| Formula | Symmetry | System | Functional | Result |
|---|---|---|---|---|
| Fe$_3$NiO$_6$ | Cmmm | -1.5% strain applied along the [001] axis | DFT-HSE06 | theoretical energy band gap 0.00 eV |
| Pb$_4$MgS$_3$Se$_2$ | R3m | - | DFT (LDA) | theoretical energy band gap 0.51 eV |
| Sn$_2$InNi$_6$ | C2/m | - | DFT-PBEsol | theoretical energy band gap 0.00 eV |
| B2PAs | I-42d | +0.8% uniaxial strain along [001] | TASK | harmonic mean of the directional hole effective masses 0.222 m_e |